Simulation summary

[r2SCAN] tetragonal La4ZnGa3 (I4/mmm): interband ε2 (3 eV) = 10, interband ε2 (5 eV) = 7.1
[r2SCAN] tetragonal Sr2AuGa7 (P4mm): interband ε2 (0.5 eV) = 58, interband ε2 (0.75 eV) = 30, interband ε2 (1 eV) = 24, interband ε2 (1.25 eV) = 18, interband ε2 (1.5 eV) = 21, interband ε2 (2 eV) = 23
[r2SCAN] Ca3Pt7Zn2 (R-3m): interband ε2 (0.5 eV) = 71, interband ε2 (0.75 eV) = 55, interband ε2 (1 eV) = 35, interband ε2 (1.25 eV) = 38, interband ε2 (1.5 eV) = 28, interband ε2 (2 eV) = 21
[r2SCAN] monoclinic Ag6SF5 (C2/m): interband ε2 (0.5 eV) = 5.2, interband ε2 (0.75 eV) = 1.9, interband ε2 (1 eV) = 2.2, interband ε2 (1.25 eV) = 3.3, interband ε2 (1.5 eV) = 2.4, interband ε2 (2 eV) = 2.7
[r2SCAN] orthorhombic Zr5Zn (Cmmm): interband ε2 (3 eV) = 15, interband ε2 (5 eV) = 6.8
[r2SCAN] V3Mn2Al3 (Immm): interband ε2 (3 eV) = 18, interband ε2 (5 eV) = 9.3
[r2SCAN] tetragonal Pr2Ni2Cd (P4/mbm): interband ε2 (0.5 eV) = 94, interband ε2 (0.75 eV) = 60, interband ε2 (1 eV) = 45, interband ε2 (1.25 eV) = 31, interband ε2 (1.5 eV) = 28, interband ε2 (2 eV) = 23
[r2SCAN] tetragonal LaScP (P4/nmm): interband ε2 (3 eV) = 8.6, interband ε2 (5 eV) = 8.4
[r2SCAN] hexagonal TiPdZn (P6_3/mmc): interband ε2 (3 eV) = 9.7, interband ε2 (5 eV) = 8.2
[r2SCAN] tetragonal LiSr2Pt4Si3 (P-4m2): interband ε2 (0.5 eV) = 80, interband ε2 (0.75 eV) = 42, interband ε2 (1 eV) = 32, interband ε2 (1.25 eV) = 20, interband ε2 (1.5 eV) = 20, interband ε2 (2 eV) = 9.2
[r2SCAN] orthorhombic Sr2NiPdGa4 (Amm2): interband ε2 (3 eV) = 11, interband ε2 (5 eV) = 4.9
[r2SCAN] tetragonal Mg2Rh2Al (P4/mbm): interband ε2 (0.5 eV) = 8.0, interband ε2 (0.75 eV) = 8.3, interband ε2 (1 eV) = 8.2, interband ε2 (1.25 eV) = 11, interband ε2 (1.5 eV) = 25, interband ε2 (2 eV) = 14
[r2SCAN] La3Ir3O11 (Pn-3): interband ε2 (0.5 eV) = 20, interband ε2 (0.75 eV) = 10, interband ε2 (1 eV) = 7.9, interband ε2 (1.25 eV) = 4.5, interband ε2 (1.5 eV) = 3.5, interband ε2 (2 eV) = 0.76
[r2SCAN] SrCaZn2 (Fm-3m): interband ε2 (3 eV) = 4.4, interband ε2 (5 eV) = 4.0
[r2SCAN] tetragonal Y3NbPd12 (P4/mmm): interband ε2 (0.5 eV) = 18, interband ε2 (0.75 eV) = 14, interband ε2 (1 eV) = 16, interband ε2 (1.25 eV) = 17, interband ε2 (1.5 eV) = 24, interband ε2 (2 eV) = 26
[r2SCAN] cubic ZrNiIrSn (F-43m): interband ε2 (3 eV) = 16, interband ε2 (5 eV) = 15
[r2SCAN] orthorhombic Sc4InGaO (Cmcm): interband ε2 (3 eV) = 12, interband ε2 (5 eV) = 7.7
[r2SCAN] Sr3Mg2Ga9 (Immm): interband ε2 (3 eV) = 18, interband ε2 (5 eV) = 4.3
[r2SCAN] monoclinic Mg2Pd2Au (C2/m): interband ε2 (0.5 eV) = 49, interband ε2 (0.75 eV) = 37, interband ε2 (1 eV) = 24, interband ε2 (1.25 eV) = 14, interband ε2 (1.5 eV) = 11, interband ε2 (2 eV) = 8.5
[r2SCAN] Ca3Rh2P3 (Cmcm): interband ε2 (3 eV) = 7.7, interband ε2 (5 eV) = 7.1
[r2SCAN] orthorhombic La2Ir5Cu5 (Pmmm): interband ε2 (3 eV) = 13, interband ε2 (5 eV) = 7.4
[r2SCAN] Rh2Zn2Al7 (C2/m): interband ε2 (0.5 eV) = 62, interband ε2 (0.75 eV) = 46, interband ε2 (1 eV) = 46, interband ε2 (1.25 eV) = 44, interband ε2 (1.5 eV) = 37, interband ε2 (2 eV) = 30
[r2SCAN] tetragonal VZn2In (P4/mmm): interband ε2 (3 eV) = 18, interband ε2 (5 eV) = 13
[r2SCAN] tetragonal Ta5NbIr2 (P-4m2): interband ε2 (3 eV) = 19, interband ε2 (5 eV) = 9.0